HSE06 with spin-orbit coupling where it matters, at 300 K gives BeGeAsP [Cc] a density of states effective mass of holes calculated with the HSE06 hybrid functional of 0.39 m₀. HSE06 with spin-orbit coupling where it matters, at 300 K predicts that ThPtSn [F-43m] has a density of states effective mass of holes calculated with the HSE06 hybrid functional of 1.20 m₀. HSE06 with spin-orbit coupling where it matters, at 300 K gives ZnInAsTe [R3m] a density of states effective mass of holes calculated with the HSE06 hybrid functional of 0.61 m₀. HSE06 with spin-orbit coupling where it matters, at 300 K predicts that stannite Cu2ZnSiTe4 has a density of states effective mass of holes calculated with the HSE06 hybrid functional of 0.40 m₀. HSE06 with spin-orbit coupling where it matters, at 300 K gives Mg4Te3Se [P-43m] a density of states effective mass of holes calculated with the HSE06 hybrid functional of 1.54 m₀. HSE06 with spin-orbit coupling where it matters, at 300 K gives CuGaTeS [Cc] a density of states effective mass of holes calculated with the HSE06 hybrid functional of 0.46 m₀. HSE06 with spin-orbit coupling where it matters, at 300 K gives BeCdSi2P4 [I-4] a density of states effective mass of holes calculated with the HSE06 hybrid functional of 0.68 m₀. HSE06 with spin-orbit coupling where it matters, at 300 K predicts that Mg2SnGeP4 [I-4] has a density of states effective mass of holes calculated with the HSE06 hybrid functional of 0.63 m₀. HSE06 with spin-orbit coupling where it matters, at 300 K gives ScInS2 [P63/mmc] a density of states effective mass of holes calculated with the HSE06 hybrid functional of 0.39 m₀. HSE06 with spin-orbit coupling where it matters, at 300 K gives Cd2P3Cl [C2/c] a density of states effective mass of holes calculated with the HSE06 hybrid functional of 0.86 m₀. HSE06 with spin-orbit coupling where it matters, at 300 K gives Cu2BeGeTe4 [I-4] a density of states effective mass of holes calculated with the HSE06 hybrid functional of 0.43 m₀. HSE06 with spin-orbit coupling where it matters, at 300 K predicts that BeZnSi2P4 [I-4] has a density of states effective mass of holes calculated with the HSE06 hybrid functional of 0.99 m₀. HSE06 with spin-orbit coupling where it matters, at 300 K predicts that stannite Cu2CdSiTe4 has a density of states effective mass of holes calculated with the HSE06 hybrid functional of 0.60 m₀. HSE06 with spin-orbit coupling where it matters, at 300 K predicts that empressite (AgTe) has a density of states effective mass of holes calculated with the HSE06 hybrid functional of 0.99 m₀. HSE06 with spin-orbit coupling where it matters, at 300 K predicts that Tl2Cu2SnTe4 [Fmm2] has a density of states effective mass of holes calculated with the HSE06 hybrid functional of 1.04 m₀. HSE06 with spin-orbit coupling where it matters, at 300 K gives CuIn3P2Te2 [P-4m2] a density of states effective mass of holes calculated with the HSE06 hybrid functional of 0.30 m₀. HSE06 with spin-orbit coupling where it matters, at 300 K predicts that zinc-blende InP [F-43m] has a density of states effective mass of holes calculated with the HSE06 hybrid functional of 0.89 m₀. HSE06 with spin-orbit coupling where it matters, at 300 K gives AgCd2InSe4 [I-42m] a density of states effective mass of holes calculated with the HSE06 hybrid functional of 0.68 m₀. HSE06 with spin-orbit coupling where it matters, at 300 K gives defect chalcopyrite CdGa2Se4 [I-4] a density of states effective mass of holes calculated with the HSE06 hybrid functional of 0.68 m₀. HSE06 with spin-orbit coupling where it matters, at 300 K gives Ba2SnTe5 [Pnma] a density of states effective mass of holes calculated with the HSE06 hybrid functional of 1.17 m₀. HSE06 with spin-orbit coupling where it matters, at 300 K gives In7AlAs8 [F-43m] a density of states effective mass of holes calculated with the HSE06 hybrid functional of 0.74 m₀. HSE06 with spin-orbit coupling where it matters, at 300 K gives CuCdAlS3 [C2221] (carriers: holes) a density of states effective mass of holes calculated with the HSE06 hybrid functional of 4.36 m₀. HSE06 with spin-orbit coupling where it matters, at 300 K predicts that LuAP (LuAlO3) has a density of states effective mass of holes calculated with the HSE06 hybrid functional of 2.08 m₀. HSE06 with spin-orbit coupling where it matters, at 300 K gives La2HfSe5 [Pnma] a density of states effective mass of holes calculated with the HSE06 hybrid functional of 0.45 m₀.